DFT results

Si substituting for Ni at the (111) twin boundary in MnP-type NiSi, 0.88 solute atoms per nm² | PBEsol (remark: not checked against measurements) | segregation energy from the same sort of site in bulk NiSi (negative if bound) (most stable site): -1.43 eV